Compound; Space group; Case; Method; Remark; Result; measured
InGaZnO₄; P2/m; Pt on the Ga site (Pt(Ga)), Ga and Zn ordered in rows, charge 0, spin 1/2, about Cs symmetry, nucleus: Pt with 5 O at 2.02 to 2.18 Å, part of the defect and with the most spin; r2SCAN on HSE06 geometries; "transition-metal guests' couplings missed their lab check; the orbital term is left out, and may be large; in a test radical the isotropic part was over 25% off the all-electron value"; axial hyperfine parameter b for platinum-195 (defined by A∥ = a + 2b) 211 MHz; -
Si-Si scission by OH⁻(aq) (Si model cluster: SiH₂(OH)-SiH₃); -; microsolvated by 3 extra waters, 1 mol/L etchant, associative route; LC-ωPBE-D3(BJ)/SMD//B3LYP-D4; this method missed its lab check; Gibbs energy ΔG of the post-reactive complex relative to the reactants at infinite separation (25 °C) -98.5 kJ/mol; -
one arsenic atom incorporated on the silicon sublattice in the outermost plane of the silicon-terminated (011) face of IrSi; -; cell edges b₀ < a₀ < c₀; BEEF-vdW on rescaled rev-vdW-DF2 geometries; the same calculation in rev-vdW-DF2 missed its lab check on pure metals; E_subst for As replacing Si, with μ(As) = E(AsH₃, gas) − (3/2)E(H₂, gas) and μ(Si) = E(solid Si) per atom -0.74 eV; -
In-Ga-Zn oxide (amorphous, 1:4:1 metal atomic ratio); -; "In atom (neighbours O at 2.03, 2.16 and 2.25 Å; nearest metal Ga at 2.83 Å; 2.94 Å from the defect) with the most spin in its sphere at an O vacancy holding one H (charge 0; as H on metal; the missing O was bonded to 3 Ga; nearest metals Ga at 1.8 Å, Ga at 2.0 Å, Ga at 2.3 Å, In at 2.9 Å and Zn at 3.1 Å)"; r2SCAN; "not checked against measurements; a learned potential made the glass; the structure isn't a minimum in HSE06; this method's Ga and In couplings were 30 to 70% too small in two measured radicals; the isotropic part lacks core polarization; this form is never the stable one in HSE06"; "isotropic hyperfine constant A_iso of ¹¹⁵In 5017 MHz; smallest-magnitude principal value of the ¹¹⁵In hyperfine tensor 4935 MHz; ¹¹⁵In A-tensor principal value (middle by absolute value) 4939 MHz; principal value of A(¹¹⁵In) with the largest magnitude 5176 MHz"; -
the gas-phase reaction ZnH(nPr) → ZnH2 + propene; -; -; PBE0-D3(BJ); -; "imaginary frequency of the transition state (absolute value) 813 cm^-1; C···H separation in the TS structure for the bond undergoing scission 1.677 angstrom; Zn···C separation in the TS structure for the bond undergoing scission 2.082 angstrom; forming Zn-H bond length in the transition state 1.658 angstrom"; -
gaseous V(NEtMe)2⁻; -; quintet, anion of: bis(ethylmethylamido)vanadium; B2GP-PLYP-D3(BJ)//ωB97X-D3(BJ); the triplet is spin-contaminated, so the true gap may differ much; electronic energy of the S = 1 state relative to the S = 2 state 0.40 eV; -
Ni₂Si; Pnma; -; RPA@PBEsol//rev-vdW-DF2; "not checked against measurements; counts from a ferromagnet, for which the RPA is doubtful"; formation energy from the elements -0.46 eV/atom; formation enthalpy = -33.5 kcal/mol (298 K, listed as formation energy)
InGaZnO₄:Hf (R3m, 25% substitution on the In site, [Hf] = 3.1×10²¹ cm⁻³); -; crystal with separate Ga and Zn layers, neutral dopants in a periodic supercell, undoped r2SCAN lattice parameters, without SOC; r2SCAN; the same calculation in HSE06 missed its lab check; "computed energy gap change of the dopant-free host with an equal number of excess electrons in a homogeneous neutralizing background -0.003 eV; upward shift of the absorption onset energy (pristine host, same electron density, uniform neutralising background) 1.999 eV; optical effective mass m*_opt of the dopant-free host with as many extra electrons and a uniform neutralizing background 0.656 m0; unscreened free-carrier plasma energy of the undoped crystal with as many electrons and a uniform neutralising background 2.54 eV"; -
Ta(NH₂)I₅ on N-terminated ε-TaN(101̄1); -; -; optB88-vdW//rev-vdW-DF2; "the same calculation in rev-vdW-DF2 missed its lab check; some starts fell apart, so it may be short-lived"; E_form using solid Ta and HI, NH₃ and H₂ gases as references -8.44 eV; -
Mo(110) (clean surface); -; 2,2,6,6-tetramethyl-3,5-heptanedione (enol) adsorbed, surface cell area 1.54 nm²; transition-state theory on optB88-vdW//r2SCAN+rVV10; not checked against measurements; "Arrhenius activation energy of molecular desorption at 250 °C 2.76 eV; base-10 logarithm of the rate constant for desorption of the intact molecule in s⁻¹ at 150 °C -13.1; base-10 logarithm of the rate constant for desorption of the intact molecule in s⁻¹ at 250 °C -6.8; base-10 logarithm of the rate constant for desorption of the intact molecule in s⁻¹ at 350 °C -2.5; base-10 logarithm of the rate constant for desorption of the intact molecule in s⁻¹ at 450 °C 0.5"; -
Σ17 symmetric tilt CSL boundary with GB plane (410) and rotation axis [001] in fcc Ag; -; -; r2SCAN + Landauer transport; this method missed its lab check; "specific resistance 0.125 fΩ m²; R̄ 9.86 %; area-normalised Landauer conductance, G/A 0.7865 ×10¹⁵ S/m²"; -
amorphous HfO2 with 6.7 OH per nm²; -; "H2O adsorbed on a full inhibitor layer of butanethiol (bound by BuSH + OH* → C4H9S* + H2O; 3.3 per nm²), 1.19 nm² cell, gas at 10 Pa"; transition-state theory on r2SCAN+rVV10; "this method missed its lab check on layers' densities and losses; one patch of a glass that a learned potential made"; log10(equilibrium coverage) of the molecularly adsorbed species at 250 °C, as a fraction of sites and with reactions neglected -5.7; -
Cu(111) (clean surface); -; "reaction Hf(NEtMe)4 → C12H31HfN4* + H* (by C-H scission; Hf(NEtMe)4 = tetrakis(ethylmethylamido)hafnium) at a full inhibitor layer of butanethiol (bound by BuSH → C4H9S* + ½ H2; 6.1 per nm²), less one molecule per cell,, A = 1.48 nm², P = 10 Pa"; transition-state theory on r2SCAN+rVV10; "not checked against measurements; an unconfirmed saddle; with estimated vibrations"; "Arrhenius activation energy of the reaction from the adsorbed state at 250 °C 2.27 eV; log10 of the prefactor of the reaction from the adsorbed state in s⁻¹ at 250 °C 12.4; decadic logarithm of the rate coefficient in s⁻¹ for reaction out of the adsorbed state at 250 °C -9.4; lg of the reactive collision probability at the surface at 250 °C -24.4"; -
gas-phase DEA reaction OsI₂ + e⁻ → OsI⁻ + I; -; -; PBE0-D3(BJ)//ωB97X-D3(BJ); "not checked against measurements; includes a large, rough spin-orbit shift"; E_th (thermochemical, 0 K) 1.18 eV; -
the gas-phase dissociation SbCl2(OEt) → SbCl2 + OEt; -; -; CCSD(T)//ωB97X-D3(BJ); "not checked against measurements; a structure keeps a stray imaginary mode"; D_0 3.24 eV; -
gaseous MoCpH(CO)2; -; name: dicarbonyl(cyclopentadienyl)hydridomolybdenum; binary-encounter-Bethe (BEB) theory on Hartree-Fock orbitals with an ωB97M-V threshold; "not checked against measurements; Hartree-Fock's electronic state may differ from DFT's; a ground state's spin is unsure"; "peak value of the total electron ionisation cross-section Q_ion 21.5 Å²; electron energy at the ionization cross section maximum 78 eV"; -